crystal  symmetry  system  functional  largest lasting moment of a d shell in the paramagnet [μB]  largest instantaneous moment of a d shell [μB]
L21 MnPd2In  -  -  PBEsol+DMFT  4.023  4.100
RhCo7  P-6m2  Al substituting for Co (site 1 of 3), 1 in 21  PBEsol+DMFT  0.787  1.618